DFT results

| Compound | Space group | System | Functional | Result |
|---|---|---|---|---|
| triclinic Cu4 Pb4 S1 Se4 Te1 | P$\bar{1}$, no. 2 | - | GGA-PBEsol | atomic volume 23 Å^3/atom |
| trigonal Al$_{3}$NiPt intermetallic | P3m1, no. 156 | - | GGA-PBEsol | calculated E$_{g}$ 0.0 eV |
| tetragonal NbWAu$_{8}$ intermetallic | P4/m, no. 83 | on the lattice of NbWPd8 | WC | N(E) within ~0.2 eV of E$_{F}$ 0.916 states/eV per atom |
| cubic ZrCo$_{2}$Zn intermetallic | Fm$\bar{3}$m, no. 225 | - | GGA-PBEsol | incompressibility 180 GPa |
| N | C2221 | at 2 GPa | r2SCAN+D3(BJ) | atomic volume 16 Å^3/atom |
| cubic lithium niobium ruthenium silicide LiNbRuSi | F$\bar{4}$3m, no. 216 | - | PET-OMat-S (machine-learned potential) | lowest Γ-point phonon frequency excluding acoustic modes (imaginary reported as negative) 242.2 cm-1 |
| orthorhombic C$_{6}$H$_{13}$ClN$_{2}$ | Cmc2$_{1}$, no. 36 | at 3 GPa | TASK | electron band mass 1.25 m₀ |
| zeta phase FeZn$_{13}$ | - | +1.2% biaxial strain in the (001) plane | HSE | N(E) within ~0.4 eV of E$_{F}$ 0.211 states/eV per atom |
| orthorhombic C$_{8}$H$_{4}$Cr$_{2}$S$_{8}$P$_{2}$ | Cmce, no. 64 | - | r2SCAN+rVV10 | calculated E$_{g}$ 1.4 eV |
| trigonal Ag$_{2}$Au intermetallic | P$\bar{3}$m1, no. 164 | - | GGA-PBEsol | E$_{form}$ 0.0 eV atom⁻¹ |
| Nb2CoRu3 | Cmmm | - | GGA-PBEsol | E$_{form}$ -0.2 eV atom⁻¹ |
| monoclinic Al2 Cu1 I1 S3 | Cm, no. 8 | - | PET-OMat-S (machine-learned potential) | E$_{form}$ -0.8 eV atom⁻¹ |